DFT results

We ran DD-PBE0 on HSE06 geometries on an Ir substitutional (IrSi) in c-Si (charge 0, spin 1/2, about C3v symmetry, nucleus: Si with 1 Ir at 2.34 Å and 3 Si at 2.35 Å, 2.34 Å from the atom with the most spin) and found that its spin-up minus spin-down electron count in the atom's Voronoi cell is 0.174 electrons.